hydroxylated α-cristobalite SiO₂(101) (single silanols, 4.9 OH/nm²), reaction In-O-H* + Ti(OMe)4 → In-O-Ti(OMe)3* + MeOH (next cycle's ligand exchange; following O-H* + InMe3 → O-InMe2* + CH4 and then O-InMe2* + H2O → O-InMe(OH)* + CH4 and then O-InMe(OH)* + H2O → O-In(OH)2* + CH4; the grafted In is bonded to one O and one OH of the surface), cell area 1.63 nm²; HSE06-D3(BJ)//r2SCAN+rVV10 (remark: the starting surface has a lower form); lowest unoccupied level of the slab (after the step, with any gaseous product gone, relative to vacuum) -2.09 eV
Si(110) surface with each topmost Si atom bonded to one H atom, etch step (*Si)(*SiH)2Si• + CH2F2(g) → (*Si)(*SiH)2SiF + CH2F(g) (the dangling bond taking F from CH2F2), cell area 1.25 nm²; HSE06-D3(BJ)//r2SCAN+rVV10 (remark: its k-points omit Γ, so the gap may be too wide); lowest unoccupied level of the slab (after the step, with any gaseous product gone, relative to vacuum) -3.18 eV
Ge(111) surface with each topmost Ge atom bonded to one H atom, etch step (*Ge)Ge(OH)3 + HCl(g) → *GeH + GeCl(OH)3(g) (HCl breaking the last Ge-Ge back bond), cell area 1.25 nm²; HSE06-D3(BJ)//r2SCAN+rVV10 (remark: its k-points omit Γ, so the gap may be too wide); lowest unoccupied level of the slab (after the step, with any gaseous product gone, relative to vacuum) -3.05 eV